Calculated properties

monoclinic Zn4SiO6 [P21] by r2SCAN meta-GGA => ρ_calc 4.79 g/cc, energy above the lowest-energy combination of other phases 28 meV per atom, cohesion energy 4.52 eV atom⁻¹
monoclinic RbTeO3 [Cc] by r2SCAN meta-GGA => ρ_calc 4.78 g/cc, cohesion energy 3.68 eV atom⁻¹
ZrMo8O26 [P-1] by r2SCAN meta-GGA => ρ_calc 4.17 g/cc, energy above the lowest-energy combination of other phases 40 meV per atom, cohesion energy 5.72 eV atom⁻¹
Cs4Pt3S5 [R-3] by r2SCAN meta-GGA => ρ_calc 5.70 g/cc, cohesion energy 3.87 eV atom⁻¹